1. Ba4Pt in P2/m: r2SCAN+rVV10 (remark: the magnetic order is undecided) magnetization M 0.08 Bohr magnetons per atom
2. YCu11Al in C2/m: r²SCAN magnetization M 0.00 Bohr magnetons per atom
3. CaTe3O8 in C2/c: HSE magnetization M 0.00 Bohr magnetons per atom
4. In2TeSe2 in I41md: r2SCAN+rVV10 magnetization M 0.00 Bohr magnetons per atom
5. Gd3Pt in Pnma: r²SCAN (remark: the magnetic order is undecided) magnetization M 5.95 Bohr magnetons per atom
6. Cs24Cr7O25(SeO3) in P1: HSE (remark: the magnetic order is undecided) magnetization M 0.03 Bohr magnetons per atom
7. Ti2FeCoSb2 in R3m: r²SCAN magnetization M 0.17 Bohr magnetons per atom
8. In7OsV8O32 in C2/m: HSE (remark: the magnetic order is undecided) magnetization M 0.02 Bohr magnetons per atom
9. RhGe32Si31 in P-43m: r²SCAN magnetization M 0.00 Bohr magnetons per atom
10. Fe11O12 in P-1: HSE magnetization M 0.26 Bohr magnetons per atom
11. MgHg2ZnSe4 in I-4: r2SCAN+rVV10 magnetization M 0.00 Bohr magnetons per atom
12. AuSn8W7O32 in P1: r²SCAN (remark: the magnetic order is undecided) magnetization M 0.02 Bohr magnetons per atom
13. ZrOSe in P213: r²SCAN magnetization M 0.00 Bohr magnetons per atom
14. Sc2Rh5Si in Pbam: r²SCAN magnetization M 0.00 Bohr magnetons per atom
15. Mg16Cr7SbN24 in Pm: r²SCAN (remark: the magnetic order is undecided) magnetization M 0.15 Bohr magnetons per atom
16. CsVWO6 in Ima2: r²SCAN magnetization M 0.00 Bohr magnetons per atom
17. Sc5AsSe5 in C2/m: r2SCAN+rVV10 magnetization M 0.00 Bohr magnetons per atom
18. NiAs-type PtBi in P63/mmc: GGA-PBEsol magnetization M 0.00 Bohr magnetons per atom
19. HfZn4 in I4/m: r²SCAN magnetization M 0.00 Bohr magnetons per atom
20. Li2CaGeSe4 in I-42m: HSE06+D3 magnetization M 0.00 Bohr magnetons per atom
21. MnFe8 in R-3: r²SCAN (remark: the magnetic order is undecided) magnetization M 2.76 Bohr magnetons per atom
22. KAg5Cd7 in Imm2: r²SCAN magnetization M 0.00 Bohr magnetons per atom
23. Sn4OF6 in P212121: HSE magnetization M 0.00 Bohr magnetons per atom
24. ScGaO3 in Pm-3m: r²SCAN magnetization M 0.00 Bohr magnetons per atom
25. Sr23CuSn4O32 in P2/m: r2SCANh (remark: the magnetic order is undecided) magnetization M 0.02 Bohr magnetons per atom
26. Ge2Te2Se in Cmc21: r2SCAN+rVV10 magnetization M 0.00 Bohr magnetons per atom
27. CaPdIn4 in Cmcm: r²SCAN magnetization M 0.00 Bohr magnetons per atom
28. CaScAs in I4/mmm: r²SCAN (remark: the magnetic order is undecided) magnetization M 0.24 Bohr magnetons per atom
29. Y3Hf(PO4)4 in P1: r²SCAN (remark: the magnetic order is undecided) magnetization M 0.04 Bohr magnetons per atom
30. Y2Al in Pnma: r²SCAN magnetization M 0.00 Bohr magnetons per atom
31. Mg16Sn7Ge8SiP32 in I-4: r2SCANh magnetization M 0.00 Bohr magnetons per atom
32. Ti4SnSb in P-6m2: r²SCAN magnetization M 0.18 Bohr magnetons per atom